Computed values

| Crystal | Space group | Method | E_form [eV per atom] |
|---|---|---|---|
| La2BiO2 | #139 | r2SCAN | -2.93 |
| HfPdGa2 | #62 | r2SCAN | -0.65 |